Q: What does r2SCAN meta-GGA give for Zr2Cu3Al (P63/mmc, no. 194)?
A: The Cu NQCC (absolute value) is 2.95 MHz, the highest nuclear quadrupole resonance frequency of copper is 1.53 MHz, the Al-site V_zz is 0.70 ×10²¹ V/m², the Al-site field-gradient asymmetry parameter is 0.00, the Al NQCC (absolute value) is 2.47 MHz and the highest nuclear quadrupole resonance frequency of aluminum is 0.740 MHz.